Simulation summary

r²SCAN+rVV10 predicts that the reaction MoCl5 → MoCl4* + Cl* at a full inhibitor layer of pentanenitrile (bound by BuCN → C5H8N* + ½ H2; 2.6 per nm²), less one molecule per cell, on clean (110) facet of Mo (surface cell area 1.54 nm²) has a reacting Mo-Cl distance at the transition state (shorter of two) of 2.52 Å, a reacting Mo-Cl distance at the transition state (longer of two) of 2.98 Å and a reacting Mo-Mo distance at the transition state of 2.74 Å.

ωB97M-V//ωB97X-D3(BJ) predicts that the gas-phase dissociative ionization e⁻ + InMe(NEt2) → InMe + NEt2⁺ (rearranged) + 2 e⁻ (remark: not checked against measurements) has a thermochemical threshold energy at 0 K of 6.11 eV.

transition-state theory on optB88-vdW//r²SCAN+rVV10 (no better than guessing on published processes) gives the initial uptake of bis(acetylacetonato)dioxomolybdenum after the inhibitor bis(dimethylamino)dimethylsilane (100 Pa; a full layer wherever it stays) on bare Mo(110) versus amorphous Si3N4 with 4.3 NH2 and 4.3 NH per nm² (precursor at 10 Pa) (remark: r2SCAN+rVV10 missed its lab check on sticking probabilities; first steps on ideal surfaces, not a film's selectivity; one patch of a glass that a learned potential made; the limits are for a further step that takes 1 s or no time; the slab has a lower form; this approach missed its lab check on selectivity; uptake on Mo(110) may be too high; uptake on Si3N4 may be too low) a lower limit of log10 of the uptake rate on Mo(110) over that on Si3N4 (150 °C) of -3.7 and a upper limit of log10 of the uptake rate on Mo(110) over that on Si3N4 (150 °C) of 0.1.

DFT-r2SCAN gives an In atom (bonded to 4 O; 3.15 Å from the defect) at an O vacancy (charge 0; the missing O was bonded to 2 In, 1 Ga and 1 Zn; nearest metals Ga at 1.6 Å, Zn at 1.7 Å, In at 2.5 Å, In at 3.2 Å and Ga at 3.8 Å) in low-density a-InGaZnO₄ (ρ = 5.24 g/cm³) (remark: such values missed their lab check, which had only other elements; a learned potential made the glass) a quadrupole coupling C_Q of ¹¹⁵In of -301 MHz and a field-gradient asymmetry η of 0.73.

CCSD(T)//ωB97X-D3(BJ) predicts that H⁺ fragment ion production via e⁻ + NSi₂H₆ → SiH₃NSiH₂ + H⁺ + 2e⁻ in the gas phase (parent molecule: disilylaminyl radical) (remark: not checked against measurements) has a thermochemical threshold energy at 0 K of 15.26 eV.

HSE06 ΔSCF on r²SCAN geometries predicts that a-InZnO (In:Zn = 1:3) (without defects) (remark: such values missed their lab check; a learned potential made the glass) has a change in the mean binding-energy difference O 1s less Zn 2p (relative to crystalline ZnO, highest of 4 quenched samples) of -0.42 eV and a scatter (1σ) of the change in the mean binding-energy difference O 1s less Zn 2p (over 4 quenched samples) of 0.06 eV.

ωB97M-V//ωB97X-D3(BJ) gives the gas-phase ion-pair formation e⁻ + Pt(PF3)3 → Pt(PF3)2⁺ + PF3⁻ + e⁻ (remark: not checked against measurements) a thermochemical threshold energy at 0 K of 10.11 eV.

r²SCAN-D4//ωB97X-D3(BJ) (ωB97X-V for some structures) predicts that the ligand redistribution WF₆(g) + Al(CH₃)₂Cl(g) → WClF₅(g) + Al(CH₃)₂F(g) (remark: not checked against measurements) has a transition-state enthalpy at 298 K (relative to the separated reactants, singlet path, step 2 of 2) of 23.7 kJ/mol.

HSE06 + Boltzmann transport with a constant relaxation time predicts that YPd₃S₄ in #223 (DFT-r2SCAN optimised crystal structure) (remark: the same calculation in r2SCAN missed its lab check on Hall coefficients for a constant mean free path; the mean Hall coefficient's sign depends on the scattering that is assumed) has an ordinary weak-field Hall coefficient at 295 K (negative if electron-like) of -4.76 ×10⁻¹⁰ m³/C.

B2GP-PLYP-D3(BJ)//ωB97X-D3(BJ) gives the gas-phase dissociation WH2Cl → WHCl + H (remark: not checked against measurements) a bond dissociation energy at 0 K of 2.92 eV.

harmonic transition-state theory on rev-vdW-DF2 predicts that the reaction CH2CHCO* + O* → CH2CCO* + OH* on Rh(111) (remark: this method missed its lab check on barriers) has a log10 of the forward rate constant in s⁻¹ (200 °C, per site at unit coverages) of -2.0, a log10 of the forward rate constant in s⁻¹ (300 °C, per site at unit coverages) of 0.9, a log10 of the forward rate constant in s⁻¹ (400 °C, per site at unit coverages) of 2.9 and a log10 of the backward rate constant in s⁻¹ (300 °C, per site at unit coverages) of 3.6.

r²SCAN with a full core hole gives an O atom (neighbours Ga at 1.83 Å (which has 4 O), In at 2.19 Å (6 O), In at 2.24 Å (6 O), Zn at 2.33 Å (5 O)) in amorphous 4:2:3 indium-gallium-zinc oxide (quenched, defect-free, sample ID 3, 1 eV broadening applied, energy calibrant: measured ZnO peak) (remark: such values missed their lab check; a learned potential made the glass) an onset of the O K-edge absorption (where the cross-section reaches 0.25 Mb) of 532.14 eV, a centroid of the O K-edge absorption (over 528 to 548 eV) of 538.15 eV, a peak energy of the O K-edge absorption (1st of 2 peaks) of 534.2 eV and a peak energy of the O K-edge absorption (2nd of 2 peaks) of 536.9 eV.

r²SCAN ΔSCF on r²SCAN+rVV10 geometries predicts that a surface Si atom (bonded to 4 N; 2.6 Å below the surface's top heavy atom) of amorphous Si2N2O with 1.7 NH2, 3.4 OH and 3.4 NH per nm² (remark: its lab check passed, but had no case like this; one small patch, and a learned potential made the glass; the surface is metastable, as it has a lower form) has a core-level Si 2p3/2 binding energy (from the vacuum level, calibrated to one measured line) of 106.60 eV, a core-level Si 2p3/2 binding-energy shift (relative to the substrate's own line) of -0.06 eV, an initial-state part of the Si 2p3/2 shift (relative to the substrate's own line) of 0.01 eV and a final-state (screening) part of the Si 2p3/2 shift (relative to the substrate's own line) of -0.07 eV.

B3LYP-D4/C-PCM gives the first transition state in the aqueous cleavage of the Si-N bond of Si(NH2)3-NH2 (a cluster model of silicon nitride) by acid hydrolysis with H3O⁺ (3 further explicit waters, etchant at 1 mol/L, associative path; at this point: Si-O forms) a Si-N distance (bond to the leaving group) of 1.906 Å, a magnitude of the imaginary frequency of 110 cm-1, a Si-O distance (forming bond) of 2.403 Å and an angle between the forming bond and the bond to the leaving group of 171 degrees.

HSE06 on r²SCAN geometries predicts that a Zn atom (bonded to 4 O; 2.76 Å from the defect) at interstitial H (charge -1; as H on metal; nearest metals In at 1.8 Å, Zn at 1.9 Å, In at 2.7 Å, Zn at 2.8 Å and Zn at 3.6 Å) in amorphous 5:1:3 indium-gallium-zinc oxide (remark: such values missed their lab check; a learned potential made the glass; usually not the lowest form at this charge; the sign means little, as η is near 1) has a quadrupole coupling C_Q of ⁶⁷Zn of -26.6 MHz.

rev-vdW-DF2 predicts that the reaction Al(Me-amd)(CH3)* → Al(CH3)* + Me-amd* on Ru(10-11) (Me-amd: N,N'-dimethylacetamidinate) (remark: this method missed its lab check) has an activation barrier from the adsorbed reactant of 0.35 eV.

DFT-PBEsol predicts that Gd,Ti-codoped polar orthorhombic (Pca2_1) HfO₂ with Gd on 6.25% and Ti on 3.12% of the cation sites and compensating vacancies on 1.56% of the O sites (relaxed lattice parameters and positions (zero stress), one Hf₂₉Gd₂TiO₆₃ SQS, no configurational averaging) (remark: not checked against measurements) has a mean optical permittivity of 5.14.

transition-state theory on optB88-vdW//r²SCAN+rVV10 gives bis(2,4-dimethylpentadienyl)ruthenium adsorbed on a full inhibitor layer of acetic acid (bound by AcOH + OH* → C2H3O2* + H2O; 0.7 per nm²) on methylated a-SiO₂ representing SiOCH, with surface densities of 2.8 nm⁻² for Si-CH₃ and 1.4 nm⁻² for OH (lateral cell area 1.45 nm², under 10 Pa of gas) (remark: not checked against measurements; one patch of a glass that a learned potential made; the slab may have a lower form; with estimated vibrations) a log10 of the equilibrium fractional coverage by the intact molecule, ignoring reactions (250 °C) of -7.8.

DFT-HSE06 gives interstitial lithium in rutile GeO₂ (μi = μi(pure element) for every species) (remark: a lower state may be missing; not checked against measurements) a formation energy with Fermi level in mid gap of -1.76 eV, a most stable charge with Fermi level in mid gap of 1 e and a formation energy with Fermi level at valence band top (charge +1) of -3.66 eV.

transition-state theory on r²SCAN+rVV10 predicts that the reaction O-H* + HfCp2Me2 → O-Hf(C5H5)2Me* + CH4 (HfCp2Me2 = bis(cyclopentadienyl)dimethylhafnium) at a full inhibitor layer of (dimethylamino)trimethylsilane (bound by SiMe3(NMe2) + H* → SiC3H9* + C2H7N; 2.5 per nm²) on amorphous HfO₂ surface bearing 6.7 OH groups per nm² (lateral cell area 1.19 nm², under 10 Pa of gas) (remark: not checked against measurements; one patch of a glass that a learned potential made; with estimated vibrations) has a Arrhenius activation energy of the reaction from the adsorbed state (250 °C) of 2.10 eV, a log10 of the prefactor of the reaction from the adsorbed state in s⁻¹ (250 °C) of 11.3, a log10 of the rate constant of the reaction from the adsorbed state in s⁻¹ (250 °C) of -8.9, a log10 of the reverse rate constant in s⁻¹ (250 °C) of -10.1, a Arrhenius activation energy of desorption of the gaseous product (250 °C) of 0.05 eV and a log10 of the prefactor of desorption of the gaseous product in s⁻¹ (250 °C) of 12.9.

PBEsol on r²SCAN geometries gives shear displacement of 1/2[1-10] across the (111) slip plane in InAs in #216 (shuffle set, 2% biaxial tensile strain in the slip plane) (remark: not checked against measurements) a unstable stacking fault energy (relaxed only along the normal) of 788 mJ/m².

ωB97M-V//ωB97X-D3(BJ) gives the MoF₄Cl⁻ + Cl dissociation channel of electron attachment to an isolated MoF₄Cl₂ molecule (remark: not checked against measurements) a thermochemical threshold energy at 0 K of -2.16 eV.

DFT-r2SCAN gives monoclinic (P21/c) Hf₀.₅Zr₀.₅O₂ with V on 6.25% of cation sites and N on 3.12% of anion sites (relaxed lattice parameters and positions (zero stress), one Hf₁₅Zr₁₅V₂O₆₂N₂ SQS, no configurational averaging) a mean static permittivity (at fixed strain) of 19.8, a lowest principal static permittivity (at fixed strain) of 16.9, a middle principal static permittivity (at fixed strain) of 21.1 and a highest principal static permittivity (at fixed strain) of 21.4.

B3LYP-D4/C-PCM with no outer waters gives [Cu(NO₃)(OH)]⁻ in aqueous solution (linear, singlet, ligand bound by 1 O; ligand, in any protonation state: nitrate) a highest harmonic wavenumber of 3797 cm-1.